Calculated properties

With PBE+D3(BJ), we obtain for SSe7V4 [P3m1] a DOS within ~0.4 eV of EF of 0.507 states/eV per atom, a spin polarization near EF of -17.89 % and a maximum spin magnetic moment on a single atom of 0.823 Bohr magnetons.
Calculations on TaNbC2 [P3m1] with LDA yield a DOS within ~0.4 eV of EF of 0.329 states/eV per atom.
With PBEsol, we obtain for Ca2Ni3O8Zr2 [I4/mmm] a DOS within ~0.4 eV of EF of 0.480 states/eV per atom.
Calculations on Au4Cu3PdSn4 [C2/m] (-1.2% uniaxial strain along [001]) with LDA yield a DOS within ~0.4 eV of EF of 0.319 states/eV per atom, an energy difference ΔE with respect to the unstrained lattice of 0.850 meV atom⁻¹ and a uniaxial normal stress (compression negative) of -1.414 GPa.
With vdW-DF, we obtain for Hf3N3P5Sn3 [P-6] (on the lattice of Sn3Ge3P5N3) a DOS within ~0.4 eV of EF of 0.213 states/eV per atom.
Calculations on MnVNP [Cc] with r2SCAN (remark: doubtful: the average over energy may be far from the value at the Fermi level itself, and can even change the other way) yield a DOS within ~0.4 eV of EF of 0.718 states/eV per atom.
Calculations on Re3S4Te4Ti [R3m] with r2SCAN yield a DOS within ~0.4 eV of EF of 0.440 states/eV per atom.
Calculations on Ti2PtNiSi2 [P21/m] (+1.12% shear strain between [100] and [010]) with PBEsol (remark: doubtful: the average over energy may be far from the value at the Fermi level itself, and can even change the other way) yield a DOS within ~0.4 eV of EF of 0.515 states/eV per atom.